{"compound": "an isolated pair of neutral Co and W atoms", "system": "lowest electronic state found, classical scattering by the repulsive part of the potential, by centre-of-mass energy", "method": "scalar-relativistic MP2", "remark": "not checked against measurements; far from CCSD(T), as second order isn't enough", "elastic momentum-transfer cross section Q_m at 100 eV [Å²]": 3.84, "elastic momentum-transfer cross section Q_m at 300 eV [Å²]": 2.60}
{"compound": "isolated neutral Ar–Au diatomic system", "system": "lowest-energy state found, classical scattering from the repulsive branch, as a function of c.m. collision energy", "method": "scalar-relativistic r²SCAN", "remark": "not checked against measurements", "elastic momentum-transfer cross section Q_m at 100 eV [Å²]": 4.35, "elastic momentum-transfer cross section Q_m at 300 eV [Å²]": 2.71, "elastic momentum-transfer cross section Q_m at 1000 eV [Å²]": 1.49, "elastic momentum-transfer cross section Q_m at 3000 eV [Å²]": 0.772}